{"formula": "cubic intermetallic RhAl", "sg": "Pm-3m", "case": "Al_i center, Al-Al dumbbell on Al's site, oriented about ⟨01-1⟩", "xc": "PBEsol + dilute-defect thermodynamics", "remark": "not checked against measurements", "effective (Arrhenius) formation energy at 300 °C (stoichiometric crystal) [eV]": 7.79, "effective (Arrhenius) formation energy at 300 °C (0.2 at.% excess Al) [eV]": 6.86, "effective (Arrhenius) formation energy at 300 °C (0.2 at.% excess Rh) [eV]": 8.75}
{"formula": "cubic rhodium silicide (RhSi)", "sg": "P213", "case": "Si_Rh–Rh_i defect pair, lowest such form found", "xc": "RPBE + dilute-defect thermodynamics", "remark": "not checked against measurements", "effective (Arrhenius) formation energy at 300 °C (stoichiometric crystal) [eV]": 4.51, "effective (Arrhenius) formation energy at 300 °C (0.2 at.% excess Rh) [eV]": 5.52, "effective (Arrhenius) formation energy at 300 °C (0.2 at.% excess Si) [eV]": 3.49}
{"formula": "tetragonal intermetallic Os2Al3", "sg": "I4/mmm", "case": "Os_Al–Al_i defect pair, lowest such form found", "xc": "RPBE + dilute-defect thermodynamics", "remark": "not checked against measurements; uses lower magnetic states in which it wasn't relaxed", "effective (Arrhenius) formation energy at 300 °C (stoichiometric crystal) [eV]": 6.01, "effective (Arrhenius) formation energy at 300 °C (0.2 at.% excess Al) [eV]": 6.78, "effective (Arrhenius) formation energy at 300 °C (0.2 at.% excess Os) [eV]": 5.24}
{"formula": "Al6Re", "sg": "Cmcm", "case": "Re on Al's site, site of multiplicity 8 and symmetry ..m", "xc": "r²SCAN + dilute-defect thermodynamics", "remark": "not checked against measurements", "effective (Arrhenius) formation energy at 300 °C (stoichiometric crystal) [eV]": 3.08, "effective (Arrhenius) formation energy at 300 °C (0.2 at.% excess Al) [eV]": 4.33, "effective (Arrhenius) formation energy at 300 °C (0.2 at.% excess Re) [eV]": 1.14}